At the GGA-PBEsol level, SrAl4S7 (C2/c, no. 15) (remark: without LO-TO splitting) shows a highest-frequency Γ mode without LO–TO splitting of 518 cm^-1.
According to PBEsol+D3, boron nitride (F-43m, no. 216) (+3% shear strain between [110] and [001]) has a strain energy of 7.674 meV per atom and a tangential stress of 13.93 GPa.